Calculated properties

According to HSE06-D3(BJ)//r2SCAN+rVV10, the etch step (*N)3SiF + HF(g) + NH3(g) → (*N)2SiF2 + *NH + NH3(g) (HF breaking the Si-N back bond, with NH3 as the proton's relay) on amorphous Si₃N₄ terminated with 4.3 F atoms and 4.3 NH groups per nm² (cleavage of the 1.80 Å bond of the Si initially coordinated by F at 1.58 Å and N at 1.73, 1.77 and 1.80 Å, cell area 1.16 nm²) (remark: one patch of a glass that a learned potential made; one site of one small amorphous model; the surface is metastable, as it has a lower form) has a calculated thin-slab bandgap (before the etch step, surface states included) of 4.97 eV, a slab HOMO energy vs. vacuum before the reaction step of -6.93 eV and an energy of the lowest unoccupied state of the initial slab, referenced to vacuum of -1.96 eV.

At the HSE06-D3(BJ)//r2SCAN+rVV10 level, the etch step F2(g) → F (on a further Si) + F (on a further Si and its neighbour Si), with the surface's Si-Si parted (the first reaction of F2 near the C-Si dimer bond of (*Si)2(*SiF)CF; C in place of the reacting Si atom) on F-terminated Si(100)-(2×1) (one F per dimer atom) (simulation box with 1.18 nm² in-plane area) (remark: its k-points omit Γ, so the gap may be too wide) shows a calculated thin-slab bandgap (before the etch step, surface states included) of 1.84 eV, a slab HOMO energy vs. vacuum before the reaction step of -7.14 eV, an energy of the lowest unoccupied state of the initial slab, referenced to vacuum of -5.30 eV, a calculated E_g of the thin slab at the TS, surface states included of 1.45 eV and a calculated electronic band gap of the product-adsorbed thin slab, with surface states included of 1.75 eV.

According to r2SCAN+rVV10, the etch step (*O)3SiF + HF(g) + iPrOH(g) → (*O)2SiF2 + *OH + CH3(CH(CH3)(OH))(g) (HF breaking the Si-O back bond, with iPrOH as the proton's relay) on low-cristobalite SiO₂(101) carrying 4.9 single silanol (≡Si–OH) sites per nm² (simulation box with 1.63 nm² in-plane area) has a calculated thin-slab bandgap (before the etch step, surface states included) of 6.68 eV, a calculated E_g of the thin slab at the TS, surface states included of 6.33 eV and a calculated E_g (thin slab with surface states, after the step, any gaseous product desorbed) of 6.73 eV.